Task: estimate the DFT (LDA) result for MoTeSe [Pmn2$_1$].
Answer: Θ$_D$ (elastic) 382.1 K

Q: What does hybrid DFT (HSE06) give for NbCo3NiAg [Cm] (Cm order with 42% unlike pairs) (remark: doubtful)?
A: The net magnetization is 0.88 μB/atom.